Calculated properties

formula, space group, method, remark, result
Ba1 Ca1 O6 Ra1 W1, "F-43m, No. 216", PET-MAD-S 1.6 (machine-learned potential), -, G_VRH 53.72 GPa; Young's modulus (Voigt–Reuss–Hill average) 137.9 GPa; elastic tensor component C11 209.8 GPa; elastic tensor component C12 54.37 GPa; elastic tensor component C44 41.80 GPa; Hill-averaged Poisson ratio 0.283
O6 Ti1 V3, "R3, No. 146", GGA-PBEsol, doubtful, "G_VRH 91.24 GPa; Young's modulus (Voigt–Reuss–Hill average) 243.3 GPa; ω_max(Γ) of the simulation cell 610.5 cm⁻¹; E_mix (ref. V2O3 and Ti2O3, both R-3c) 8.005 meV atom⁻¹; Hill-averaged Poisson ratio 0.333; polycrystalline longitudinal sound velocity 8.432 km s⁻¹"
InPO4, I41/amd, GGA-PBEsol, -, G_VRH 60.54 GPa; Young's modulus (Voigt–Reuss–Hill average) 159.8 GPa; elastic tensor component C11 231.6 GPa; elastic tensor component C12 39.44 GPa; elastic tensor component C13 126.8 GPa
C1 Si5, "P2/m, No. 10", PET-OMAD-S (machine-learned potential), -, G_VRH 62.02 GPa; Young's modulus (Voigt–Reuss–Hill average) 155.6 GPa; Hill-averaged Poisson ratio 0.255; estimated Vickers hardness (empirical correlation) 9.365 GPa; polycrystalline longitudinal sound velocity 8.538 km s⁻¹; shear sound speed (polycrystalline) 4.899 km s⁻¹
Ba1 In2 Mg1, "Fm-3m, No. 225", DFT-LDA, -, G_VRH 4.56 GPa; Young's modulus (Voigt–Reuss–Hill average) 13.18 GPa; elastic tensor component C11 59.79 GPa; elastic tensor component C12 29.30 GPa; elastic tensor component C44 1.40 GPa; Hill-averaged Poisson ratio 0.444
Cs2TeO4, I4/mmm, PET-OMat-S (machine-learned potential), -, G_VRH 37.55 GPa; Young's modulus (Voigt–Reuss–Hill average) 88.42 GPa; elastic tensor component C11 126.7 GPa; elastic tensor component C12 20.50 GPa; elastic tensor component C13 24.04 GPa; elastic tensor component C33 52.57 GPa
ordered Sc0.5In0.25Al0.25N, "P3m1, No. 156", PET-OMAD-S (machine-learned potential), -, G_VRH 46.42 GPa; Young's modulus (Voigt–Reuss–Hill average) 125.9 GPa; elastic tensor component C11 226.4 GPa; elastic tensor component C12 117.0 GPa; elastic tensor component C13 121.2 GPa; elastic tensor component C33 158.5 GPa
Fe3 Pt6 Sc1 Zr2, "C2/m, No. 12", PET-OMat-S (machine-learned potential), -, "G_VRH 81.79 GPa; Young's modulus (Voigt–Reuss–Hill average) 207.5 GPa; ω_max(Γ) of the simulation cell 256.8 cm⁻¹; E_mix (ref. ScFePt2 and ZrFePt2, both P4/mmm) -0.549 meV atom⁻¹; Hill-averaged Poisson ratio 0.268; polycrystalline longitudinal sound velocity 4.311 km s⁻¹"
Al2 Fe1 Ir2 Ni1 Ti2, "P-4m2, No. 115", MACE-MPA-0 (machine-learned potential), -, G_VRH 70.39 GPa; Young's modulus (Voigt–Reuss–Hill average) 189.1 GPa; elastic tensor component C11 326.1 GPa; elastic tensor component C12 104.7 GPa; elastic tensor component C13 178.4 GPa; elastic tensor component C33 235.5 GPa
CdPb5S2Se4, P1, GGA-PBEsol, -, G_VRH 24.92 GPa; Young's modulus (Voigt–Reuss–Hill average) 64.38 GPa; Hill-averaged Poisson ratio 0.292; polycrystalline longitudinal sound velocity 3.272 km s⁻¹; shear sound speed (polycrystalline) 1.775 km s⁻¹
Br1 O6 Pd1 Rb1, "P312, No. 149", SevenNet-0+D3(BJ) (machine-learned potential), -, G_VRH 21.42 GPa; Young's modulus (Voigt–Reuss–Hill average) 56.28 GPa; elastic tensor component C11 125.4 GPa; elastic tensor component C12 68.55 GPa; elastic tensor component C13 21.43 GPa; elastic tensor component C33 50.62 GPa
Ba1 Mg2 O3, "Immm, No. 71", PET-OMAD-S (machine-learned potential), -, G_VRH 64.92 GPa; Young's modulus (Voigt–Reuss–Hill average) 163.2 GPa; Hill-averaged Poisson ratio 0.257; polycrystalline longitudinal sound velocity 6.360 km s⁻¹; shear sound speed (polycrystalline) 3.637 km s⁻¹; elastic Debye temperature θD 509.2 K